DFT results

rev-vdW-DF2//r2SCAN+rVV10 run on AlN(0001) (0.75 ML NH2 and 0.25 ML NH3 filling the Al top sites) + 2.0 HF adsorbed per nm², reaction HF(g) → HF(surface, split or whole), 1.00 nm² cell (remark: not checked against measurements; the polar slab has an unscreened field) finished: coverage-averaged reaction energy, 0 → this coverage = -1.76 eV, interval-averaged reaction energy (coverage from 1.0/nm² to the current coverage) = -1.72 eV
RPBE//r2SCAN+rVV10 run on F-passivated Si(111) slab, one F per top Si atom, with 10.4 F per square nanometre adsorbed on it, reaction F(g) → F(surface), 1.15 nm² cell (remark: r2SCAN+rVV10 missed its lab check on metals; a rebuilt layer, which a real surface needn't reach) finished: coverage-averaged reaction energy, 0 → this coverage = -4.56 eV
HSE06//r2SCAN+rVV10 run on hydroxylated MgO(111) (13.1 bridging OH/nm²) after OH → F exchange at 13.1 sites per nm², reaction OH(surface) + 1/2 F2(g) → F(surface) + 1/2 O2(g) + 1/2 H2(g), 0.92 nm² cell (remark: not checked against measurements) finished: coverage-averaged reaction energy, 0 → this coverage = -0.99 eV
r2SCAN+rVV10 run on Co(0001) slab, initially bare, with Cl surface coverage of 4.8 atoms per square nanometre, reaction Cl(g) → Cl(surface), 0.63 nm² cell (remark: this method missed its lab check) finished: coverage-averaged reaction energy, 0 → this coverage = -3.98 eV
rev-vdW-DF2//r2SCAN+rVV10 run on Ag(111) slab, initially bare, with H surface coverage of 27.8 atoms per square nanometre, reaction 1/2 H2(g) → H(surface), 0.86 nm² cell (remark: r2SCAN+rVV10 missed its lab check; a rebuilt layer, which a real surface needn't reach) finished: coverage-averaged reaction energy, 0 → this coverage = 0.41 eV, interval-averaged reaction energy (coverage from 20.9/nm² to the current coverage) = 0.56 eV
RPBE//r2SCAN+rVV10 run on Ge(100)-(2×1), with one OH and one H on each dimer, and every OH on the same side of the row, after replacing 2.3 OH per nm² by F, reaction OH(surface) + HF(g) → F(surface) + H2O(g), 1.28 nm² cell (remark: r2SCAN+rVV10 missed its lab check on metals) finished: coverage-averaged reaction energy, 0 → this coverage = -0.31 eV, interval-averaged reaction energy (coverage from 1.6/nm² to the current coverage) = -0.29 eV
RPBE//r2SCAN+rVV10 run on initially bare Mo(100), after adsorbing 7.6 H per nm², reaction 1/2 H2(g) → H(surface), 0.79 nm² cell (remark: r2SCAN+rVV10 missed its lab check; r2SCAN+rVV10's magnetism here may be an artefact) finished: coverage-averaged reaction energy, 0 → this coverage = -0.52 eV, interval-averaged reaction energy (coverage from 5.1/nm² to the current coverage) = -0.47 eV